DFT results

gallium(III) nitride, As_N-Vac_Ga, charge -2, spin 1/2, about Cs symmetry, nucleus: Ga with 4 N at 1.87 to 1.97 Å, 3.38 Å from the atom with the most spin, mean of 2 alike / hybrid DFT (HSE06) / ⁶⁹Ga quadrupole coupling constant -25.4 MHz / asymmetry parameter η 0.06 / spin density integrated over the atom's Voronoi cell -0.002 electrons / s contribution to the site's PAW-sphere spin magnetisation -0.001 electrons / l = 1 component of the spin population in the atom's PAW sphere -0.002 electrons / atomic d spin population ρ_d (PAW sphere) 0.001 electrons